DFT results

Formula & Theory & Form. energy (ref. atom in c-Si and same-charge host) [eV] & Reaction energy of the hop [eV] & Migration barrier [eV] \\
\hline
H migration in the +1 charge state along the Si⁰–Si²⁺–O path at the Si(001)/SiO$_{2}$ interface under +1.0% strain (model A, entry 30, Si–Si distance 2.39 Å, Si–O–Si angle 141°) & HSE & -1.53 & 0.130 & 1.73 \\